1. orthorhombic AlO6Y3 in Cmc21, N_O defect, Wyckoff 4a (0, 0.45, 0.71), at the chemical potential limit that most favors the defect: r2SCAN with HSE06 band edges formation energy with Fermi level in mid gap 1.28 eV